Computed values

hexagonal Mg-Y-Pt-Al compound Mg₃Y₃Pt₂Al in P6̄2m, No. 189 | PET-OMAD-S (machine-learned potential) | incompressibility 73 GPa
triclinic Sn₄Ge₄SeSTe₆ in P1̄, No. 2 | SevenNet-0 (machine-learned potential) | VRH shear modulus G 25.18 GPa | Young's modulus (Voigt–Reuss–Hill average) 63.02 GPa | max. Γ phonon freq. (computed cell) 152.1 cm^-1 | VRH Poisson's ratio 0.251 | isotropic aggregate VP 3.563 km/s | transverse wave speed cT in a polycrystalline solid 2.054 km/s
trigonal In₈TeS₂Se₅ in P3m1, No. 156, Cl_S (site 1 of 2), 1 out of 6 | r2SCAN+D3(BJ) | length of lattice vector a 4.048 angstrom | c 33.68 angstrom | doped-site bond distance d_avg, averaged over the 3 nearest neighbours 2.726 angstrom | volume change per atom 0.972 %
tetragonal Ti₅Se₄ (titanium selenide) in I4/m, No. 87, (001) surface plane, film 3.4 angstroms in thickness | PBEsol | EA 3.77 eV
tetragonal La₂Hf₂O₅Se₂ in I4/mmm, No. 139 | HISS+SOC | calculated direct gap Eg,dir 2.969 eV
SnPtS2Se2, sheet | PBEsol (remark: doubtful) | EA 4.54 eV
monoclinic PbSnSSe in Cm, No. 8, Te_Se (next to 2 Pb and 3 Sn), 1 out of 6 | N12 | calculated largest energy gap near the Fermi level 0.802 eV | calculated energy gap between occupied and unoccupied states 0.802 eV
orthorhombic CaSn₂O₃ (calcium tin oxide) in Pnma, No. 62 | rVV10 | hole effective mass mh* harmonically averaged over directions 1.348 m_0 | VRH shear modulus G 17.05 GPa | Young's modulus (Voigt–Reuss–Hill average) 43.13 GPa | VRH Poisson's ratio 0.265
Ge5Si in P21/m, (010) surface, 8.0 Å film, hydrogen-capped | MACE-MPA-0 (machine-learned potential) | γ (relative to bulk and molecular H₂) 0.283 J/m^2
IrCo7 in R-3m, (11-20) surface, 5.1 Å film | PBEsol | workfunction 4.66 eV
TiP2S6 in R3, neutral Li interstitial, 36-atom cell | r2SCAN+D3(BJ) | total spin magnetic moment of the cell 1 Bohr magnetons | max. atomic spin moment ms 0.276 Bohr magnetons
rhombohedral FeTlO₃ (iron thallium oxide) in R3̄, No. 148 | PBEsol+SOC (remark: not the ground state) | calculated E_gap 0.00 eV